When CoPtW₂P₄ in P3̄m1, trigonal (in the unit cell of CoNiW₂P₄) is calculated with r2SCAN meta-GGA, the phonon resistivity ρ_ph perpendicular to c at T = 300 K is 26.30 μΩ·cm, the c-axis electron-phonon resistivity at 300 K is 54.83 μΩ·cm, the e-ph coupling constant is 0.452 and the conduction-electron mean free path at 300 K is 6.409 nm. We ran DFT (PBEsol) on V₅RuGa₂ in P4̄m2, tetragonal (remark: doubtful) and found that its phonon resistivity ρ_ph perpendicular to c at T = 300 K is 123.8 μΩ·cm, its c-axis electron-phonon resistivity at 300 K is 226.4 μΩ·cm, its e-ph coupling constant is 1.150 and its conduction-electron mean free path at 300 K is 1.005 nm. When ZrCu₂Al in P6₃/mmc, hexagonal is calculated with r2SCAN meta-GGA, the phonon resistivity ρ_ph perpendicular to c at T = 300 K is 26.15 μΩ·cm, the c-axis electron-phonon resistivity at 300 K is 24.52 μΩ·cm, the e-ph coupling constant is 0.276 and the conduction-electron mean free path at 300 K is 7.805 nm. When Sc₃CuIn₃Si₂ in P6̄2m, hexagonal is calculated with r2SCAN meta-GGA, the phonon resistivity ρ_ph perpendicular to c at T = 300 K is 34.06 μΩ·cm, the c-axis electron-phonon resistivity at 300 K is 49.49 μΩ·cm, the e-ph coupling constant is 0.420 and the conduction-electron mean free path at 300 K is 5.403 nm. When ZrVAl2 in P4/mmm is calculated with r2SCAN meta-GGA, the phonon resistivity ρ_ph perpendicular to c at T = 300 K is 19.53 μΩ·cm, the c-axis electron-phonon resistivity at 300 K is 24.48 μΩ·cm, the e-ph coupling constant is 0.441 and the conduction-electron mean free path at 300 K is 6.789 nm. When Zn₇Rh₂ in P3̄1m, trigonal is calculated with r2SCAN meta-GGA, the phonon resistivity ρ_ph perpendicular to c at T = 300 K is 25.78 μΩ·cm, the c-axis electron-phonon resistivity at 300 K is 22.16 μΩ·cm, the e-ph coupling constant is 0.715 and the conduction-electron mean free path at 300 K is 4.907 nm. When CaY₃ in P6̄m2, hexagonal is calculated with DFT (PBEsol) (remark: doubtful), the phonon resistivity ρ_ph perpendicular to c at T = 300 K is 146.3 μΩ·cm, the c-axis electron-phonon resistivity at 300 K is 158.1 μΩ·cm, the e-ph coupling constant is 0.584 and the conduction-electron mean free path at 300 K is 1.556 nm. When TaNb₂V₂N₅ in P3m1, trigonal is calculated with DFT (PBEsol) (remark: doubtful), the phonon resistivity ρ_ph perpendicular to c at T = 300 K is 27.61 μΩ·cm, the c-axis electron-phonon resistivity at 300 K is 49.17 μΩ·cm, the e-ph coupling constant is 0.092 and the conduction-electron mean free path at 300 K is 24.31 nm.